## Ga2B2As2PSb in P2
LDA results
remark: without LO-TO splitting
highest-frequency Γ mode without LO–TO splitting: 621 1/cm

## Ti3PtB4 in #47
r2SCAN results
N(E) within ~0.2 eV of E_F: 0.312 states/eV per atom

## TiGeSi2O8 in Immm
HSE06 results
calculated VBM–CBM gap: 3.51 eV

## ScAg2GaS4 in #82
MACE-MPA-0 (machine-learned potential) results
lowest zone-center optical phonon frequency (negative if imaginary): 38.78 1/cm

## CaPdCu2 in #160
PET-OMat-S (machine-learned potential) results
G_Hill: 25.64 GPa
Hill Young's modulus E_H: 66.09 GPa
elastic modulus C11: 123.0 GPa
elastic modulus C12: 42.91 GPa
elastic modulus C13: 19.83 GPa
elastic modulus C33: 77.70 GPa

## AcCuF6 in #12
r2SCAN results
remark: doubtful
hole conductivity effective mass (directional harmonic mean): 2.573 m0

## Ti6HfAl in #187, ε_biax = -0.5% in the (0001) plane
r2SCAN results
unit-cell parameter a: 5.880 angstrom
unit cell dimension c: 4.699 angstrom
calculated density: 5.814 g/cm3
mean nearest-neighbour distance: 2.895 angstrom
minimum distance from Al to its nearest neighbors: 2.887 angstrom
longest center-to-vertex distance in the Al coordination polyhedron: 2.940 angstrom

## ScAuAg in #107
OFR2 results
V/N: 18.0 Å^3/atom